DFT results

hexagonal diamond Si, +2.25% shear strain between [0001] and [1-100] / DFT-r2SCAN / hole mass (harmonic mean over directions): 0.260 m_e / energy relative to the unstrained cell: 1.706 meV/atom / shear stress: 1.205 GPa [measured: unstrained Si (Fd-3m): hole mass = 0.56 m_e (single value)]
MnSe (P63/mmc), spins 90° spiral / DFT-HSE06 (remark: doubtful: the result may owe much to the strain of another method's geometry) / energy relative to the parallel start: -158.1 meV per Mn atom